First-principles data

According to r²SCAN+rVV10, a free-standing (0001) film of 3 cation layers cut from wurtzite (P63mc) GaN (2×2 cell, with 3 × (F⁻ added on the positive face and H⁺ added on the negative face) per 35 Å² cell) (remark: not checked against measurements; sensitive to the arrangement of H; the k-mesh can miss a band edge) has a bulk-referenced electron affinity (positive polarization face) of 5.20 eV and a bulk-based EA of the negatively polarized surface of 2.08 eV.

According to one-shot HSE06 on r²SCAN+rVV10 orbitals and geometries, a freestanding (011)-oriented nonpolar Pbcn HfO$_2$ thin film with a thickness of 8 cation layers (indexed on a 4.9 × 5.7 × 5.2 Å cell, bare) (remark: not checked against measurements; the k-mesh can miss a band edge) has an electron affinity (EA) based on the bulk conduction band edge, averaged over the top and bottom surfaces of 2.17 eV.